We ran PBEsol on t-phase HfO2 (space group P42/nmc) (clamped to the polar phase's (111) plane at -3% biaxial strain, in its own lowest orientation) (remark: the same calculation in r2SCAN+rVV10 missed its lab check; the tetragonal cell is distorted, and is tetragonal only on average) and found that its energy relative to the polar Pca21 film is -21.9 meV per formula unit. We ran r2SCAN on antipolar orthorhombic (Pbca) ZrO2 doped with 3.12 cat.% Sr, charge-compensated by oxygen vacancies on 1.56% of the O sites (clamped to the polar phase's (111) plane at -2% biaxial strain, in its own lowest orientation, one quasi-random Zr31SrO63 cell) (remark: not checked against measurements) and found that its energy relative to the polar Pca21 film is -18.9 meV per formula unit. We ran r2SCAN+rVV10 on polar orthorhombic (Pca21) Hf0.5Zr0.5O2 with Ge on 6.25% of the cation sites (clamped to the polar phase's (111) plane at +1% biaxial strain, in its own lowest orientation, one quasi-random Hf15Zr15Ge2O64 cell) (remark: not checked against measurements) and found that its energy relative to the polar Pca21 film is 0.0 meV per formula unit. When barium-doped o-HfO2 (Pbcn), dopant content 3.12% of cation sites, compensating oxygen-vacancy content 1.56% of oxygen sites (clamped to the polar phase's (001) plane at +1% biaxial strain, in its own lowest orientation, one quasi-random Hf31BaO63 cell) is calculated with PBEsol (remark: not checked against measurements), the energy relative to the polar Pca21 film is 97.0 meV per formula unit. We ran r2SCAN+rVV10 on polar orthorhombic (Pca21) Hf0.5Zr0.5O2 with Gd on 6.25% of the cation sites and compensating vacancies on 1.56% of the O sites (clamped to the polar phase's (001) plane at +1% biaxial strain, in its own lowest orientation, one quasi-random Hf15Zr15Gd2O63 cell) (remark: not checked against measurements) and found that its energy relative to the polar Pca21 film is -5.4 meV per formula unit. We ran r2SCAN+rVV10 on tetragonal (P42/nmc) ZrO2:Gd with Gd at a cation-site fraction of 6.25% and compensating V_O at an O-site fraction of 1.56% (clamped to the polar phase's (001) plane at +1% biaxial strain, in its own lowest orientation, one quasi-random Zr30Gd2O63 cell) (remark: this method missed its lab check) and found that its energy relative to the polar Pca21 film is 13.9 meV per formula unit. When antipolar orthorhombic (Pbca) ZrO2 doped with 3.12 cat.% Ba, charge-compensated by oxygen vacancies on 1.56% of the O sites (clamped to the polar phase's (111) plane at -1% biaxial strain, in its own lowest orientation, one quasi-random Zr31BaO63 cell) is calculated with r2SCAN (remark: not checked against measurements), the energy relative to the polar Pca21 film is -16.6 meV per formula unit. When non-polar orthorhombic (Pbcn) Hf0.5Zr0.5O2 with Ti on 6.25% of the cation sites (clamped to the polar phase's (001) plane at -1% biaxial strain, in its own lowest orientation, one quasi-random Hf15Zr15Ti2O64 cell) is calculated with HSE06 on r2SCAN+rVV10 geometries (remark: not checked against measurements), the energy relative to the polar Pca21 film is -11.7 meV per formula unit. When Mg-doped m-ZrO2 (P21/c), 3.12 cat% Mg, with 1.56% compensating O vacancies (clamped to the polar phase's (001) plane at 0% biaxial strain, in its own lowest orientation, one quasi-random Zr31MgO63 cell) is calculated with HSE06 on r2SCAN+rVV10 geometries (remark: not checked against measurements), the energy relative to the polar Pca21 film is -51.5 meV per formula unit. We ran r2SCAN on Sc-doped m-Hf0.5Zr0.5O2 (P21/c), 6.25 cat% Sc, with 1.56% compensating O vacancies (clamped to the polar phase's (111) plane at +3% biaxial strain, in its own lowest orientation, one quasi-random Hf15Zr15Sc2O63 cell) (remark: not checked against measurements) and found that its energy relative to the polar Pca21 film is -48.2 meV per formula unit. When tetragonal (P42/nmc) HfO2 with Ca on 3.12% of the cation sites and compensating vacancies on 1.56% of the O sites (clamped to the polar phase's (001) plane at -1% biaxial strain, in its own lowest orientation, one quasi-random Hf31CaO63 cell) is calculated with PBEsol (remark: the same calculation in r2SCAN+rVV10 missed its lab check), the energy relative to the polar Pca21 film is 56.7 meV per formula unit. When monoclinic (P21/c) ZrO2 (clamped to the polar phase's (001) plane at +1% biaxial strain, in its own lowest orientation) is calculated with r2SCAN (remark: not checked against measurements), the energy relative to the polar Pca21 film is -46.0 meV per formula unit.